Computed values

| Crystal | Space group | System | Method | Remark | Result |
|---|---|---|---|---|---|
| lead magnesium sulfide Pb₄MgS₅ | #79 | - | WC | - | m_h* (harmonic average over directions) 0.314 m_0 |
| Cd₆S₅Se | #160 | - | BLYP+D3(BJ) | - | m_h* (harmonic average over directions) 0.375 m_0 |
| HP1-silicon disulfide | - | - | GLLB-SC | - | m_h* (harmonic average over directions) 1.733 m_0 |
| ordered Ba₀.₂₅Ca₀.₇₅O | #65 | - | DFT-r2SCAN | doubtful | m_h* (harmonic average over directions) 1.038 m_0 |
| C₆H₁₄O₅ | #5 | - | DFT (LDA) | - | m_h* (harmonic average over directions) 2.672 m_0 |
| alpha-tungsten hexachloride | - | [11̄00], [112̄0] shear strain component = +4.5% | GLLB-SC | doubtful | m_h* (harmonic average over directions) 3.967 m_0 |
| In2Al4As5Sb | P3m1 | - | DFT-PBEsol | - | m_h* (harmonic average over directions) 0.157 m_0 |
| Kr | Fm-3m | +2% biaxial strain in the (111) plane | SCAN | - | m_h* (harmonic average over directions) 2.920 m_0 |
| MgInAsSe | #160 | - | DFT (LDA) | - | m_h* (harmonic average over directions) 0.111 m_0 |
| magnesium beryllium cadmium telluride Mg₂BeCd₃Te₆ | #156 | under biaxial strain of -0.5% in the (0001) plane | DFT-PBEsol | - | m_h* (harmonic average over directions) 0.274 m_0; E(ε) − E(0) 0.404 meV atom⁻¹; average in-plane stress (tensile positive) -0.345 GPa |
| Cs₂TeCl₄Br₂ | #139 | - | optB88-vdW | - | m_h* (harmonic average over directions) 1.590 m_0 |
| Cs₂H₂SSe | #2 | - | MGGAC | - | m_h* (harmonic average over directions) 1.374 m_0 |